Simulation summary

| Compound | Symmetry | Case | Method | Remark | Formation energy [eV/atom] |
|---|---|---|---|---|---|
| HgCdZn2TeSe3 | Pm | - | r²SCAN | - | -0.56 |
| HfZrAl4 | F-43m | - | SCAN | - | -0.53 |
| Mn6GaSn | P4/mmm | - | r²SCAN | not the ground state; doubtful | -0.04 |
| BaSrSc2F10 | C2 | - | rSCAN | doubtful: it includes the strain energy of another functional's geometry | -4.24 |
| BaMgF4 | Cmcm | - | MS-B86bl | doubtful: it includes the strain energy of another functional's geometry | -3.56 |
| Pb2Sn2SeS3 | Cmmm | - | HSE06 | - | -0.46 |
| C10H18Br2N4O2Sn | P-1 | - | rVV10 | doubtful: the cell isn't fully relaxed | -0.32 |
| W2Sn3S3Se7 | P3m1 | - | rev-vdW-DF2 | - | -0.30 |
| ScGa2Sb3As6 | P3m1 | - | r2SCAN+D3(BJ) | - | -0.14 |
| ZrTiSi | I4/mmm | - | BLYP | doubtful: it includes the strain energy of another functional's geometry | -0.62 |
| SbAlO3 | Cm | - | PBEsol | - | -2.19 |
| In5GaAs3Sb3 | Pmm2 | - | SevenNet-l3i5 (machine-learned potential) | - | -0.17 |
| Ag2NiGeSe4 | I-4 | spins ferromagnetic | LDA | doubtful: it includes the strain energy of another functional's geometry | -0.11 |
| Li2YScTe4 | Imma | - | SevenNet-l3i5 (machine-learned potential) | - | -1.24 |
| Fe3S4 | R-3m | - | r2SCAN+rVV10 | doubtful | -0.36 |
| KNaBeGeF6 | R3 | - | r²SCAN | - | -2.90 |
| Ba2IrC6 | Fm-3m | - | MACE-MPA-0 (machine-learned potential) | - | 1.22 |
| YTiAu6 | Pmm2 | - | PBEsol | - | -0.54 |
| Ta3Pd2PtIn3 | P-62m | - | MACE-MPA-0 (machine-learned potential) | - | -0.11 |
| Nb3WS6 | R3 | - | r²SCAN | doubtful: it includes the strain energy of another functional's geometry | -1.00 |
| Ga2Bi2Se5 | P-3m1 | - | r²SCAN | doubtful: it includes the strain energy of another functional's geometry | -0.39 |
| TlRbK2Cl4 | P2/m | - | PBEsol | - | -1.73 |
| Zr3Co4Ge2Si2 | Immm | - | r²SCAN | - | -0.72 |
| InGa2AlSb4 | Aem2 | - | r²SCAN | - | -0.23 |
| IrC4N2H4Br2 | Cmmm | - | SCAN+rVV10 | - | -0.11 |
| Cu4Hg2SnGeS8 | Amm2 | - | PBEsol | - | -0.33 |
| TaCr2Mo8 | C2/m | - | LDA | doubtful: it includes the strain energy of another functional's geometry | 0.03 |
| Zn2Mg2SSe3 | P3m1 | - | PBEsol | - | -0.97 |
| CaRhIn | Pnma | - | HSE06 | - | -0.64 |
| BaHfSe3 | Amm2 | - | HSE06 | - | -1.79 |
| Ru2CoNiAl4 | P4mm | - | PET-OMat-S (machine-learned potential) | - | -0.64 |
| Ir4Fe | R-3m | - | MACE-MPA-0 (machine-learned potential) | - | 0.00 |